Calculated properties

According to r2SCAN, the (101̄2) Zr₂Os₃Zn surface (P6₃/mmc) has a specific surface energy of 2.32 J/m².
According to HSE06, pyrochlore Ca₂Ru₂O₇ has a calculated direct gap Eg^dir of 0.85 eV.
According to r²SCAN linear response, NdMnSbO (P4/nmm) has a linear-response Curie–Weiss temperature ΘCW of -2256 K.
According to r²SCAN+rVV10, ordered LaSb₀.₇₅As₀.₂₅ (Pm3̄m) has a ΔHf of -1.56 eV per atom.
According to r²SCAN+U+rVV10, BiCoMn2O6 (P21/c) (remark: the magnetic order is undecided) has a magnetic moment of 0.00 Bohr magnetons per atom.
According to r²SCAN+U+rVV10, Bi2VO4 (I4/mmm) has a ΔHf of -1.46 eV per atom.
According to r2SCAN, Ni11Ir (P-3m1) has a bulk modulus K of 226 GPa.
At the r2SCAN level, Mn₃TiTe₄ (P4̄3m) (remark: the magnetic order is undecided) shows a magnetic moment of 0.38 Bohr magnetons per atom.
According to r²SCAN+rVV10, ScAlP (Pnma) has a mean atomic volume of 16.6 Å³/atom.
According to PBEsol+DMFT at 600 K, paramagnetic, Ca2MoO4 (Fd-3m) (double counting: following, bands: pbesol, kelvin: 600) has an Eg (DMFT, paramagnetic) of 1.3 eV, a largest long-lived local moment along one axis in paramagnetic DMFT of 1.75 μB and a maximum root-mean-square z component of the instantaneous local moment in DMFT of 2.10 μB.
According to r2SCAN, Mn2Ir (Cmcm) has a ρ of 12.10 g/cm^3, an E_hull (compound itself excluded from the hull) of -9 meV atom⁻¹, a cohesive energy of the solid of 4.94 eV per atom and a density of states at the Fermi level of 0.45 per eV per atom.
According to r²SCAN+rVV10, BaSb₂ (P2₁/m) has a mean atomic volume of 35.4 Å³/atom.
At the r²SCAN+rVV10 level, Bi₂IrO₅ (C2/m) shows a ΔHf of -1.13 eV per atom.
At the r2SCAN level, calcium sulfate (Cm) shows a bulk modulus K of 28 GPa. In experiments on CaSO4 (anhydrite, Cmcm), the bulk modulus is 54 GPa.
At the r²SCAN+rVV10 level, AlCrO₄F (P2₁2₁2₁) shows a ρ of 2.95 g/cm^3, an E_hull (compound itself excluded from the hull) of -23 meV atom⁻¹ and a cohesive energy of the solid of 5.37 eV per atom.
According to r2SCAN, Ba2OTe (Cmcm) has a ΔHf of -2.40 eV per atom.
According to r2SCAN, Mo3Ag2Si5 (Cccm) has a magnetic moment of 0.00 Bohr magnetons per atom.
At the r2SCAN level, TiMo₃B₈ (P6/mmm) shows a ρ of 6.75 g/cm^3, an E_hull (compound itself excluded from the hull) of 110 meV atom⁻¹, a cohesive energy of the solid of 6.43 eV per atom and a density of states at the Fermi level of 0.36 per eV per atom.
At the r²SCAN+rVV10 level, YBiIn2O6 (R3) shows a ρ of 7.52 g/cm^3, an E_hull (compound itself excluded from the hull) of 58 meV atom⁻¹ and a cohesive energy of the solid of 5.15 eV per atom.
At the r²SCAN+rVV10 level, ordered CuSe₀.₂S₀.₈ (P1̄) shows a ρ of 5.08 g/cm^3, an E_hull (compound itself excluded from the hull) of 6 meV atom⁻¹, a cohesive energy of the solid of 3.83 eV per atom and a density of states at the Fermi level of 0.55 per eV per atom.
At the r²SCAN+rVV10 level, Al5C3 (P31m) (no spin) shows a mean atomic volume of 12.8 Å³/atom.
According to r2SCAN, CaAgCuCl₄ (P4₂/mnm) has a calculated direct gap Eg^dir of 2.02 eV.
According to r²SCAN+U, NiGeWO₆ (P1) (remark: the magnetic order is undecided) has a magnetic moment of 0.22 Bohr magnetons per atom.
At the r2SCAN level, the (101̄0) FeCo₃Ni₃B₃ surface (P6₃mc) shows a specific surface energy of 2.47 J/m².